r²SCAN+D3(BJ) run on Pt2Zr2Se7Te (space group No. 156), ε_[1-100] = +1.5%, uniaxial finished: lowest optical phonon at the zone centre (negative if imaginary) = 19.19 cm⁻¹